Computed values

Formula  System  Functional  Remark  Result
isomerization of the cyclic adsorbate cyclo[CCCH2CH2CH(O)CCHCH]* to ring-opened CHCHCCH(O)CH2CH2CC* on Ir(100)  -  rev-vdW-DF2  not checked against measurements  reaction energy relative to isolated adsorbed species, without coadsorbate interactions -0.92 eV
intact Si–O bond near the interface of HfO2/SiO2 on Si0.75Ge0.25(001) strained to match Si  1.7 Å into the amorphous SiO2 from interface 1, the upper (001) face of Si0.75Ge0.25 against SiO2, total charge 0, reaction: among the atoms of Si-O + H2O, a step that breaks Hf-O and O-H and forms O-H and Si-O  HSE06  one path at one site in one model; an end point may not be fully relaxed; not checked against measurements  initial-state energy on the reaction path, measured from the bare neutral site and isolated H2O -1.46 eV; EFS − E(site⁰) − E(H2O, gas) 0.95 eV